We ran LDA on SnSSe(S-Sn-Se)/SnS<sub>2</sub>, halfway between AbC AbC and AbC BcA, SnSSe on top and its atoms listed from the bottom (stacking listed bottom to top, anions in uppercase, layers strained to a common in-plane lattice constant) (remark: not checked against measurements) and found that its energy relative to AbC AbC stacking is 34.64 meV per unit cell, its interlayer spacing between the facing atomic planes is 2.944 Å and its electrostatic potential step (vacuum above minus below) is 292.1 mV.

When P<sub>Se</sub> in ordered GeSe<sub>0.75</sub>S<sub>0.25</sub> (P-1, no. 2) (ordered alloy, 3-fold Ge-coordinated 2i site, mean neighbor distance 2.56 Å, growth limit where the defect forms most readily, μ − μ(element) = -0.09 eV for P and -0.48 eV for Se) is calculated with r2SCAN+rVV10 with HSE06 band edges + a hydrogenic model with r2SCAN's band mass (remark: not checked against measurements), the formation energy with Fermi level at valence band top (charge 0) is 1.11 eV.